DFT results

| crystal | symmetry | case | method | remark | result | lab value |
|---|---|---|---|---|---|---|
| MgP₂N₄ | R3̄ | - | a learned potential, quasi-harmonic to first order, on a structure that the potential relaxed and DFT didn't | - | axial thermal expansivity (1/c)(dc/dT) at room temperature from an ML potential 2.8 ppm/°C | - |
| Hf₇Be₂O₁₆ | Fm3̄m | - | HSE06 hybrid DFT | - | calculated energy band gap 3.9 eV | - |
| Ga₂ZnSiAs₄ | I4̄2m | - | r2SCAN meta-GGA | - | calculated density 5.00 g cm⁻³; decomposition energy (negative if stable) 1 meV/atom; E_coh 3.28 eV per atom | - |
| ZnHgI₄ | I4̄ | - | at 0 K, r2SCAN | - | largest linear electro-optic coefficient at constant strain 14.74 pm/V; largest clamped electro-optic figure of merit n³r/ε with ε along the field 15.37 pm/V; clamped Pockels figure of merit n³r maximised over direction 135.3 pm/V | - |
| AgCuF4 | P-1 | - | r2SCAN+U | - | K0 58 GPa | - |
| WAgO₃ | Pm3̄m | - | r2SCAN meta-GGA | - | mean atomic volume 12 Å³ per atom | - |
| ZnIr₂Ti₃C | Fd3̄m | - | DFT (PBEsol) | - | mean atomic volume 13 Å³ per atom | - |
| Cu₂Mg₂Ca₃As₄ | P3̄m1 | carriers: electrons | PBEsol, with HSE06's band energies | - | DOS effective mass m*d of electrons with HSE06 band energies 1.60 m_e | - |
| RbKTe2 | P-62m | - | r2SCAN+rVV10 with independent particles and HSE06's gap | - | spread in the absorption edge across light polarizations 0.79 eV; electronic contribution to the relative permittivity at the independent-particle level 4.55; maximum theoretical power conversion efficiency (PCE) of a solar absorber layer 500 nm thick 3.8 %; optical absorption coefficient α at 589 nm 0.26 per μm | - |
| Sn₆MgGe₇Te₁₄ | R3 | - | derived from perturbation theory for the dielectric response (r2SCAN) | - | mean Born dynamical charge on Ge 6.18 e; refractive index for light polarised along the slowest principal axis 6.35 | - |
| ThCe₃SrBa₂RaAs₈ | C2/m | - | HSE06 hybrid DFT | - | calculated energy band gap 0.9 eV | - |
| AlAg₂O₂ | P3̄m1 | - | r2SCAN meta-GGA | - | mean atomic volume 12 Å³ per atom | - |
| YBO₃ | R3̄c | - | DFT (PBEsol) | - | formation energy from the elements -3.2 eV per atom | - |
| ZrGe | Pnma | - | r2SCAN meta-GGA | - | rms electron velocity at the Fermi level 4.87 10⁵ m/s; plasma frequency along the a axis 2.31 eV; ωp,b 2.33 eV; c-axis plasma frequency 2.46 eV | - |
| SrC₃Br | P3̄m1 | spin-orbit: if heavy | phonons alone in r2SCAN, at 300 K | - | phonon-limited electrical resistivity at room temperature (r2SCAN, including any spin-orbit correction) 13.40 μΩ-cm; conduction-electron mean free path at room temperature calculated with r2SCAN plus any correction for spin-orbit interaction 28.8 nm | - |
| Ru₆ThY₂ | R3̄m | - | r2SCAN meta-GGA | - | mean atomic volume 18 Å³ per atom | - |
| Ga₃In | Cmcm | - | r2SCAN+rVV10 | - | mean atomic volume 20 Å³ per atom | - |
| CuCd2InS4 | I-4 | - | HSE06 hybrid DFT | - | calculated energy band gap 1.5 eV | - |
| Ta₂CaO₆ | P3̄1m | gap: HSE06, wavelength: 589, thickness: 500 | r2SCAN with independent particles and HSE06's gap, where absorption reaches 1 per μm | by direct transitions alone, 0.05 eV above the indirect gap | absorption onset (α = 1 μm⁻¹) 5.91 eV | - |
| NiPbNa₂O₄ | C2/c | - | r2SCAN meta-GGA | - | modulus of elasticity in shear 57 GPa; Young's modulus 143 GPa | - |
| Li₂GeSe₃ | Amm2 | - | r2SCAN+rVV10 | - | K0 35 GPa | - |
| HfTi5O6 | P-6 | - | r2SCAN+U | - | formation energy from the elements -2.6 eV per atom | - |
| Sn₉Ga₄Ru₈ | C2/c | - | HSE06 hybrid DFT | - | calculated energy band gap 0.2 eV | - |
| BaCu2O4 | Fmmm | - | r2SCAN+U, from the elastic constants | - | polycrystalline P-wave velocity VP 4.51 km s⁻¹; transverse elastic wave velocity vt of the polycrystalline material 2.24 km s⁻¹; Debye temperature θD calculated from elastic constants 266 K | - |
| BiInSi2Te6 | R3 | temperature: 900, bands: hse06, carriers: electrons, doping: 19 | perturbation theory (r2SCAN) | - | AMSET input high-frequency relative permittivity 12.2 | - |
| OF₈S | P1̄ | - | r2SCAN+rVV10 | - | calculated density 2.63 g cm⁻³; decomposition energy (negative if stable) 30 meV/atom; E_coh 2.68 eV per atom | - |
| Co₃FeLu₂ | P4₃32 | (210) facet | r2SCAN meta-GGA | - | E_vac − EF 3.5 eV | - |
| Ta₂BaO₆ | P3̄1m | - | r2SCANh | - | total (electronic + ionic) dielectric constant 15 | Ta2BaO6 (phase not stated): static permittivity = 22 (film) |
| Cu₂La₂O₅ | Pnma | - | r2SCAN+U | - | calculated density 6.74 g cm⁻³; decomposition energy (negative if stable) 71 meV/atom | - |
| CrGeRuO₆ | P4₂nm | - | r2SCAN+U | - | max. atomic moment 2.27 μ_B; magnetisation μ0M 0.00 T; min(E_non-FM) − EFM -114 meV per magnetic atom | - |
| Zn₄As₂Br₃ | Pa3̄ | temperature: 300 | r2SCAN meta-GGA | - | lattice thermal conductivity along the c axis at room temperature (BTE, r2SCAN) 0.95 W/mK | - |
| Li3P | Fm-3m | temperature: 1000 | PET-MAD corrected by r2SCAN+rVV10 | - | max(αa, αb, αc) − min(αa, αb, αc) for 300–1000 K (MD, DFT-corrected potential) 0.0 ppm/°C | - |